Calculated properties

r2SCAN+rVV10 gives a freestanding (1̄01)-oriented monoclinic HfO₂ (P21/c) thin film with a thickness of 8 cation layers (with 3 × (O added as a peroxide) on each face per 35 Å² cell) (remark: not checked against measurements) a bulk-referenced out-of-plane strain between cation planes 1 and 2 (labeled from the surface, two-face average) of 3.9 %, a bulk-referenced out-of-plane strain between cation planes 2 and 3 (labeled from the surface, two-face average) of 1.0 %, a bulk-referenced out-of-plane strain between cation planes 3 and 4 (labeled from the surface, two-face average) of 0.2 % and a bulk-referenced out-of-plane strain between cation planes 4 and 5 (labeled from the surface, two-face average) of 0.4 %.